When Mg$_{3}$Be$_{2}$Se$_{4}$Te in Imm2 is calculated with r2SCAN, the ΔE$_{f}$ is -1.09 eV/atom.